DFT results

PET-OMAD-S (machine-learned potential) run on NaLi2Ca6N3Se3 (C2/m) finished: B_0 = 59 GPa
MS-PBEl run on Y3Fe4Si4 (I-43m), point defect Y_{Fe}^{0}, cell size N_atoms = 33 finished: density of states within about 0.4 eV of the Fermi energy = 0.602 states/eV per atom
r2SCAN run on Sr2NiO3Cl (P4/nmm) finished: heat of formation = -2.35 eV/atom
PBEsol run on BaIr4Ge6 (I-42m), neutral Ge vacancy (site 2 of 2), 33-atom cell finished: density of states within about 0.4 eV of the Fermi energy = 0.273 states/eV per atom
HSE06 run on ScCoCuIn (F-43m) (remark: doubtful: it includes the strain energy of another functional's geometry) finished: heat of formation = -0.40 eV/atom
WC run on CuPN2 (I-42d) finished: calculated maximum gap around the Fermi energy = 2.046 eV, calculated energy of the lowest unoccupied state relative to the highest occupied state = 2.046 eV
r2SCAN run on Ba2Sr3CaO6 (C2) finished: alloy formation enthalpy from the C2/m parent compounds Sr5CaO6 and Ba5CaO6 = 19.75 meV/atom
HLE17 run on ScV2Ga4 (101) surface (I4/mmm), film thickness 4.0 Å finished: density of states within about 0.2 eV of the Fermi energy = 1.064 states/eV per atom